DFT results

Crystal  System  Method  Remark  Result
TiN(111) with a complete O monolayer at the would-be N positions and 1/3 ML of H bound to O  O atom (bonded to Ru) of intact adsorbed RuO4, surface coverage 1.08 nm⁻²  r2SCAN ΔSCF on r2SCAN+rVV10 geometries  not checked against measurements; an idealized termination; partly dissociated, with a bond stretched by over 18%; a bond of the surface opens  O 1s initial-state shift vs. Ru-bound O in RuO₄(g), adsorbate-free surface work function added -2.25 eV
bare a-InGaZnO₄  O atom (bonded to O, In and Zn of the surface) of adsorbed atomic O, surface coverage 0.86 nm⁻²  r2SCAN ΔSCF on r2SCAN+rVV10 geometries  not checked against measurements; one small patch, and a learned potential made the glass; a bond of the surface opens  O 1s BE shift, initial-state part (reference: O bonded to 2 H in gas-phase H₂O) 2.42 eV
hydroxylated wurtzite ZnO(0001) (5.6 bridging OH/nm²)  O atom (in C2H5O3Zn; bonded to 2 O) of the adsorbed product of the step O-ZnEt* + O3 → O-Zn(CH2CH2-OOOH)* (earlier: ZnEt2 binds at O-H and loses Et as C2H6), surface coverage 0.92 nm⁻²  r2SCAN ΔSCF on r2SCAN+rVV10 geometries  not checked against measurements; the slab has an unscreened polarization field; the product may have lower forms  initial-state part of the O 1s shift (relative to O bonded to 2 O in gaseous O3) -6.05 eV
OH-terminated α-cristobalite SiO₂(101) bearing 4.9 single Si–OH groups per square nanometer  O atom (in C4H10AlO4; bonded to C and O; accepting an H bond from O) of the adsorbed product of the step O-AlMe(OiPr)* + O3 → O-Al(OiPr)(OOOMe)* (earlier: AlMe2(OiPr) monomer binds at O-H and loses Me as CH4), surface coverage 0.61 nm⁻²  r2SCAN ΔSCF on r2SCAN+rVV10 geometries  its lab check passed, but had no case like this; the product may have lower forms  initial-state contribution to the O 1s core-level shift relative to the substrate peak 2.34 eV
hexagonal La₂O₃(0001) hydroxylated to 10.0 OH groups/nm²  surface O atom (bonded to H and 3 La, and to Hf of the adsorbate; donating an H bond to N; 0.1 Å below the adsorbate-free surface's top heavy atom) beside the adsorbed product of the step O-H* + Hf(NMe2)4 → O-Hf(NMe2)3* + HNMe2, surface coverage 0.83 nm⁻²  r2SCAN ΔSCF on r2SCAN+rVV10 geometries  its lab check passed, but had no case like this; one of several forms of this termination; the surface is metastable, as it has a lower form; the substrate's O line converged slowly; the product may have lower forms  initial-state contribution to the O 1s core-level shift relative to the substrate peak 1.02 eV
OH-terminated amorphous Al₂O₃ (7.2 OH nm⁻²)  O atom (bonded to C, and to Al of the surface) of intact adsorbed HCHO, surface coverage 0.90 nm⁻²  r2SCAN ΔSCF on r2SCAN+rVV10 geometries  not checked against measurements; one small patch, and a learned potential made the glass; the surface is metastable, as it has a lower form; at best metastable, as a reacted form is lower  initial-state term of ΔEB(O 1s) relative to O attached to C in HCHO gas 1.78 eV
(001)Si/SiO₂ structure (model no. 3)  O atom (bonded to 2 Si at 1.62 to 1.64 Å with an angle of 132°; 5.3 Å from the defect's centre; 1.6 Å into the amorphous SiO2 from the interface) at a regular Si-Si bond with added F (charge 0; spin moment 1 μB; 0.5 Å into the Si from the interface) in a stack  PBEsol ΔSCF on HSE06 geometries  atoms' shifts narrowly missed their lab check; one small model of the interface; the passivant doesn't stay bonded at the defect; the named bond stays whole, and another breaks  initial-state component of the O 1s CLS vs. the same atom in the defect-free cell -0.13 eV; final-state contribution to the O 1s core-level shift relative to the same atom without the defect 0.05 eV
bare AlN(10-10)  O atom (bonded to Mo, and to Al of the surface) of intact adsorbed MoO2Cl2, coverage 1.08 per nm²  r2SCAN ΔSCF on r2SCAN+rVV10 geometries  not checked against measurements; partly dissociated, with a bond stretched by over 18%; at best metastable, as a reacted form is lower  initial-state term of ΔEB(O 1s) relative to O attached to Mo in MoO₂Cl₂ gas -0.74 eV